Computed values

| Formula | Case | Functional | Remark | Result |
|---|---|---|---|---|
| ZrSiO$_4$ glass | reaction Si-O + H2 → Si-H + H-O of one molecule with one Si-O bond, attack at the Si of one SiO4 unit, 1.64 Å bond taken as typical, leaving O shared by 2 Si with a bridging angle of 120° | r2SCAN+rVV10 | a learned potential made the glass; other bonds change too | ΔE$_{ZPE}$ for the reaction (starting from the free gas and the empty glass) 0.25 eV |
| Cl/Si(100)-(2×1) with Cl-Si-Si-Cl dimers | etch step (*Si)2(*SiCl)SiCl → the surface without it + SiCl2(g) (SiCl2 leaving, with its neighbour's Cl; doped with As; As in place of a subsurface Si, two bonds from the site), cell area 1.18 nm² | r2SCAN+rVV10 | a state is metallic, and so sensitive to the k-mesh; for the first to leave a perfect terrace; for very heavy doping, and the dopant's effect is uncertain by about 0.1 eV | ΔZPE of reaction to the separated products -0.13 eV |
| (110)-oriented GaSb with a clean surface | etch step (*Sb)2(*SbH)GaBr → the surface without it + GaBr(g) (GaBr leaving; once the site has reacted with 1 HBr), 1.58 nm² supercell | r2SCAN+rVV10 | - | ΔZPE of reaction with the products at infinite separation -0.05 eV |
| hydroxylated wurtzite-structure ZnO(10-10) slab with 3.0 on-top OH, 3.0 bridging OH and 3.0 H$_2$O per nm² | reaction O-H* + Zr(NMe2)4 → O-Zr(NMe2)3* + HNMe2 (first ligand exchange), 1.34 nm² supercell | r2SCAN+rVV10 | - | zero-point energy correction to the reaction energy from the separated reactants to the separated products 0.01 eV |
| fluorinated Y$_2$O$_3$(111) surface of the bixbyite phase at a F coverage of 3.1 nm⁻² | ligand transfer F* + Al(CH3)3 → CH3* + AlF(CH3)2, which hands CH3 to a top Y atom (originally bonded to 3 O and 3 F), 1.94 nm² supercell | r2SCAN+rVV10 | - | zero-point energy correction to the reaction energy, from separated reactants to separated products -0.03 eV |
| bare α-MoO3(010) | ligand transfer O* + PF5 → O-PF4* + F*, which hands F to a top Mo atom (originally bonded to 6 O), 1.29 nm² cell | r2SCAN+rVV10 | the ligand ends on another atom; the slab may be too thin | zero-point energy correction to the reaction energy, from separated reactants to product 0.03 eV |
| α-cristobalite SiO2(101) with 4.9 single silanols per nm² | reaction O-Ta(NMe2)4* → O-TaH(NMe2)3* + MeN=CH2 (β-hydride elimination; following O-H* + Ta(NMe2)5 → O-Ta(NMe2)4* + HNMe2; the grafted Ta is bonded to one O of the surface), 1.63 nm² cell | r2SCAN+rVV10 | - | ΔZPE of the reaction to the separated products -0.18 eV |